DFT results

ordered Sc₅Ag₄Sn₀.₅Si₀.₅ (No. 139) by r2SCAN+SOC (remark: doubtful: it includes the strain energy of another functional's geometry) => formation energy referenced to the P4/mmm phases of Sc₅Ag₄Si and Sc₅Ag₄Sn 11.64 meV per atom